Computed values

BaNiSi (space group Pnma, orthorhombic), compare: structure by PBEsol against the same structure → energy in PBEsol above the lower structure in its try's report 8 meV per atom